Computed values

Ti$_3$WAl$_2$C$_2$ (space group P3m1, trigonal)
functional: r²SCAN+SOC
calculated band gap: 0.00 eV